Computed values

W4Mo3 [R-3m], +2.4% (0001) biaxial strain
functional: r2SCAN meta-GGA
lattice parameter a: 4.579 angstrom
unit-cell parameter c: 18.79 angstrom
crystallographic density D_x: 14.94 g/cm3
avg. NN distance r_NN: 2.685 angstrom
min. Mo–1NN distance: 2.685 angstrom
longest Mo bond length in the first coordination shell: 2.791 angstrom